Cr3Si-type V3Pt was studied in DFT-r2SCAN, where its lattice parameter along the a axis equals 4.783 angstrom, its mass per unit volume equals 10.56 g/cc, its average nearest-neighbor distance ⟨dNN⟩ equals 2.462 angstrom, its shortest center-to-vertex distance in the V coordination polyhedron equals 2.392 angstrom and its distance from V to its farthest first-shell neighbor equals 2.929 angstrom. Measurements on it find a = 4.814 Å (A15).